Simulation summary

At the DFT-r2SCAN level, monoclinic NbLa$_2$O$_4$ [Cm, #8] shows an enthalpy of formation of -3.21 eV per atom.
At the DFT-HSE06 level, tetragonal Ta$_2$Mn$_2$Ba$_4$O$_{11}$F [P4$_2$/mmc, #131] shows a mean AM spin splitting at the HSE06 level of 0.145 eV.
According to r2SCAN+rVV10, monoclinic CoSiTe$_4$ [P2$_1$, #4] has a volume of 25.7 Å^3/atom.
As measured, WCr2O6 (P42/mnm) has a density of 6680 kg/m³. According to r2SCAN+U, trigonal WCr$_2$O$_6$ [P321, #150] has a ρ of 6.86 g/cm3 and a ΔE vs. competing phases of 43 meV per atom.
At the r2SCAN+U level, AlMo2(BO3)3 [C2/c] shows a maximum on-site magnetic moment of 1.75 μB, a μ$_{0M}$ of 0.00 T and a lowest energy among non-FM spin configurations, referenced to FM of -10 meV per magnetic atom.
Experiment gives CrSi2 (C40, P6222) a work function of 3.9 eV. At the DFT-r2SCAN level, the (001) surface of CrSi2 [Fddd] (no spin) shows a work function of 4.14 eV.
At the r2SCAN+U level, tetragonal SnFeLi$_2$O$_4$ [I-4m2, #119] shows a net magnetic moment μ of 0.00 μB per atom.
According to DFT-r2SCAN, monoclinic AlScCa$_3$Sb$_4$ [C2, #5] has a ρ of 4.02 g/cm3, a ΔE vs. competing phases of 81 meV per atom and a cohesive energy per atom of 3.64 eV per atom.
Experiment gives VO2 (monoclinic, P21/c) a density of 4.65 g/cm³ (X-ray density). At the r2SCAN+U level, cubic VO$_2$ [F-43m, #216] shows a ρ of 2.00 g/cm3 and a ΔE vs. competing phases of 128 meV per atom.
At the r2SCAN+rVV10 level, Bi2NiS5 [P-1] shows an enthalpy of formation of -0.38 eV per atom.
At the r2SCAN+rVV10 level, the (101) surface of Ag2ZnSn [P4/mmm] (remark: perhaps lowered by a distortion) shows a surface energy per unit area of 0.78 J/m^2.
At the DFT-r2SCAN level, Sc2SnGe [Cmcm] shows a volume of 21.2 Å^3/atom.